Relaxed structures from a DFT study of these cases:
- H2 adsorbed on AlN(0001), with NH2 on three in four of the top Al atoms and NH3 on the rest, carrying the product of N-H* + MoCp2H2 → N-MoH2(C5H5)* + CpH
- the reaction MoH2(C5H5)* + H2 → MoH3* + CpH on AlN(0001), with NH2 on three in four of the top Al atoms and NH3 on the rest, carrying the product of N-H* + MoCp2H2 → N-MoH2(C5H5)* + CpH

They can include metastable forms and reference structures, such as a clean host or a free molecule. Learned potentials proposed many of the starting structures, and made any amorphous part.

A slab (Al48H38MoN60, net moment 2 μB), relaxed in r2SCAN+rVV10 with the first 57 atoms held:
147
Lattice="10.7517 0 0 -5.3759 9.3113 0 0 0 30" pbc="T T F"
H 1.787 0.009 6
H -0.886 1.552 6
H 1.786 3.095 6
H 7.163 3.113 6
H 4.49 4.656 6
H 1.787 6.216 6
H 7.163 6.199 6
H -0.885 7.759 6
H 1.787 9.303 6
N 7.169 0.002 7.022
N 4.48 1.552 7.023
N 9.854 1.552 7.022
N 1.793 3.106 7.022
N 7.169 3.103 7.022
N -0.896 4.656 7.023
N 4.478 4.656 7.022
N -3.583 6.209 7.023
N 1.793 6.206 7.022
N -0.897 7.76 7.023
N 4.48 7.759 7.023
N -3.583 9.31 7.023
Al 3.621 0.063 7.587
Al 0.896 1.552 7.617
Al 6.199 1.552 7.587
Al 3.62 3.04 7.587
Al -1.755 3.167 7.587
Al 0.823 4.656 7.587
Al 6.272 4.656 7.617
Al -1.755 6.144 7.587
Al 3.62 6.271 7.587
Al 0.896 7.76 7.617
Al 6.199 7.759 7.587
Al 3.621 9.248 7.587
N 3.584 0 9.482
N 8.96 0 9.482
N 0.896 1.552 9.482
N 6.272 1.552 9.482
N -1.792 3.104 9.482
N 3.584 3.104 9.482
N 0.896 4.656 9.482
N 6.272 4.656 9.482
N -1.792 6.208 9.482
N 3.584 6.208 9.482
N -4.48 7.759 9.482
N 0.896 7.759 9.482
Al 1.792 0 10.07
Al 7.168 0 10.07
Al -0.896 1.552 10.07
Al 4.48 1.552 10.07
Al 1.792 3.104 10.07
Al 7.168 3.104 10.07
Al -0.896 4.656 10.07
Al 4.48 4.656 10.07
Al -3.584 6.208 10.07
Al 1.792 6.208 10.07
Al -0.896 7.759 10.07
Al 4.48 7.759 10.07
N 1.788 0.004 11.944
N 1.79 3.1 11.95
N -0.899 4.653 11.95
N -0.89 7.759 11.945
N -0.896 1.552 11.953
N 4.485 1.555 11.955
N 7.168 3.109 11.955
N 4.485 4.659 11.953
N 1.791 6.211 11.951
N 7.165 6.201 11.95
N 4.478 7.758 11.959
N 1.791 9.309 11.953
Al -1.794 9.309 12.547
Al 8.958 0.002 12.57
Al 0.891 1.549 12.573
Al 6.282 1.556 12.57
Al 3.585 3.11 12.556
Al 8.959 3.103 12.581
Al 0.891 4.657 12.552
Al 6.272 4.653 12.592
Al -1.792 6.208 12.56
Al 3.581 6.203 12.569
Al -4.473 7.758 12.557
Al 0.896 7.761 12.577
N 3.581 0.004 14.418
N 3.583 3.11 14.439
N 0.894 4.654 14.427
N -1.789 6.215 14.431
N -4.471 7.761 14.434
N 0.894 1.553 14.451
N 6.282 1.555 14.455
N -1.786 3.101 14.466
N 6.268 4.653 14.477
N 3.576 6.203 14.464
N 0.898 7.754 14.457
N 3.583 9.303 14.457
Al 4.483 1.548 14.969
Al 1.781 3.107 15.007
Al -0.894 4.661 15.05
Al 4.491 7.753 14.987
Al 1.802 0.003 15.064
Al -0.893 1.546 15.091
Al 7.181 3.109 15.113
Al 4.481 4.652 15.099
Al -3.572 6.209 15.066
Al 1.779 6.194 15.051
Al -0.904 7.767 15.054
Al 1.79 9.305 15.081
N 1.856 0.124 16.917
N 7.046 0.056 16.931
N 9.918 1.378 16.927
N 4.462 1.535 16.91
N 1.889 3.09 16.906
N 7.25 3.148 16.95
N 4.513 4.558 16.948
N -0.842 4.785 16.927
N 1.659 6.136 16.935
N 7.095 6.239 16.926
N 4.687 7.744 16.929
N -0.832 7.774 16.907
H 2.856 3.302 17.139
H -0.951 5.797 17.098
H 5.577 7.211 17.13
H 0.964 0.511 17.233
H 5.255 0.98 17.244
H 3.577 1.096 17.222
H 7.181 5.272 17.24
H 0.932 6.796 17.218
H -0.043 8.358 17.186
H 4.785 8.727 17.225
H 7.19 0.982 17.319
H 9.048 1.058 17.333
H 1.767 2.139 17.257
H 4.55 2.499 17.258
H -1.686 4.355 17.291
H 5.312 5.019 17.367
H -2.881 6.7 17.385
H -1.616 8.156 17.418
H -0.49 2.115 17.546
H 8.026 2.783 17.482
H 2.487 6.371 17.459
H 3.957 7.32 17.484
H -3.422 8.585 17.456
H 6.461 3.301 17.558
H 3.737 4.775 17.57
H 2.07 8.687 17.561
Mo 0.913 4.376 18.252
H -0.23 3.275 18.948
H 2.407 4.801 19.05
H 1.446 3.371 19.505
